Calculated properties

crystal, space group, case, functional, result
InGa₃N₄, "Pmm2, No. 25", "O incorporated on the N sublattice (O_N) (next to 2 Ga and 2 In), 1-in-16 replacement", r2SCAN, lattice constant a 3.256 Å; lattice constant b 6.582 Å; lattice constant c 4.642 Å; mean distance from the doped site to its 4 nearest neighbours 2.103 Å; change in volume per atom 0.877 %
LuTeH, P-6m2, "(11-20) surface, 7.7 Å film", HSE06, surface energy 0.70 J/m²